Crystal  Symmetry  Case  Theory  Remark  Result
single Mn atom on freestanding 1H-WSe₂ monolayer with two adjacent Se column vacancies (four Se atoms missing)  -  -  HSE06+rVV10 on r²SCAN+rVV10 geometries  the same calculation in r2SCAN+rVV10 missed its lab check  binding energy (at its deepest site, against the free atom, positive if bound) 3.08 eV; energy relative to the free atom (at the transition state for passing through) -1.29 eV; energy relative to an adatom on the pristine sheet (at its deepest site) -2.81 eV; energy relative to an adatom on the pristine sheet (at the transition state for passing through) -1.02 eV
Si(001)-(2×1):H surface  -  band of the wag of GeH2 bonded to two Si (mixed with the twist of GeH2 bonded to two Si; 2 modes per cell) at the reacting site before the step H* + H* → H2(g) (with one atom from each of two neighbouring top atoms that aren't dimerised (GeH-H and GeH-H); each site atom also has an outer H), 2.4 nm² cell  r²SCAN+rVV10  -  harmonic wavenumber of the band's lowest mode 585 cm-1; harmonic wavenumber of the band's highest mode 594 cm-1
single H atom inserted into amorphous Ta₃₆Si₁₄N₅₀  -  mean over cells, without zero-point energy  PBEsol on rescaled r²SCAN geometries  not checked against measurements; a cell of the glass isn't fully settled; for H in metallic glasses such barriers are mostly above the measured ones; a learned potential made the glass  activation energy of permeation (per atom, from H2 gas) 0.95 eV; activation energy of diffusion 1.49 eV
isolated Ar⁰–Br⁰ atom pair  -  lowest electronic state found, spin-unrestricted  scalar-relativistic r²SCAN  -  net number of unpaired spins (0.2 Å apart) 1; net number of unpaired spins (0.25 Å apart) 1; net number of unpaired spins (0.3 Å apart) 1; net number of unpaired spins (0.35 Å apart) 1; net number of unpaired spins (0.4 Å apart) 1; net number of unpaired spins (0.45 Å apart) 1
N/Ta(110) (single adatom)  -  -  PBEsol  not checked against measurements  adsorption energy from the free atom (negative if bound) -8.721 eV
perovskite SrTiO3 with 2 La for Sr and 1 Sr vacancy in 4 formula units  -  lowest arrangement found, stress-free, space group Amm2, pseudocubic axes a ≤ b ≤ c  LDA  the same calculation in r2SCAN+rVV10 missed its lab check; the cell is polar, so this may be a frozen ferroelectric's response; omits the quantum motion that keeps real SrTiO3 non-polar  soft-mode frequency along a 40 cm-1; soft-mode frequency along b 74 cm-1; soft-mode frequency along c 56 cm-1; soft-mode share of the ionic permittivity along a 0.46; soft-mode share of the ionic permittivity along b 0.14; soft-mode share of the ionic permittivity along c 0.19
cubic Cu  Fm3̄m  B-H interstitial pair, 108-site supercell, 2.73 Å apart, sharing 2 host neighbours, B beside 6 Cu, H beside 6 Cu  PBEsol on rescaled r²SCAN geometries  not checked against measurements; the lone B has another site of nearly the same energy  binding energy (positive if they attract) -0.052 eV
Ge(100)-(2×1), with one Cl on each dimer atom  -  etch step (*Ge)2GeCl2 + HCl(g) → (*Ge)GeCl3 + *GeH (HCl breaking the Ge-Ge back bond; once the site has reacted with 1 Cl2), 1.28 nm² cell  rev-vdW-DF2//r²SCAN+rVV10  not checked against measurements; includes the strain of a crowded layer  adsorption energy before reaction (negative if bound) -0.14 eV; reaction energy (from the separated reactants to the product) -0.38 eV
gas-phase dissociation PCl2(OEt) → PCl2 + OEt  -  -  CCSD(T)//ωB97X-D3(BJ)  not checked against measurements; a structure keeps a stray imaginary mode  bond dissociation energy at 0 K 3.81 eV
the gas-phase dissociative electron attachment e⁻ + NEtMe → MeN=CH2 + CH3⁻  -  parent molecule: ethylmethylaminyl radical  ωB97M-V//ωB97X-D3(BJ)  not checked against measurements  thermochemical threshold energy at 0 K 0.99 eV
Ge+Ti co-substituted Hf₀.₅Zr₀.₅O₂ with the tetragonal P42/nmc structure (cation-site fractions: 6.25% Ge, 6.25% Ti)  -  stress-free, one quasi-random Hf14Zr14Ge2Ti2O64 cell  LDA  not checked against measurements; the tetragonal cell is distorted, and is tetragonal only on average; the cell is held, and may deform if free; the atoms moved further after the cell was relaxed, which leaves some stress  mean optical permittivity 5.42
gas-phase dissociative ionization e⁻ + PhOMe → OPh⁺ + CH3 + 2 e⁻  -  parent molecule: anisole  B2GP-PLYP-D3(BJ)//ωB97X-D3(BJ)  this method's mean absolute error is over its lab check's limit  thermochemical threshold energy at 0 K 11.21 eV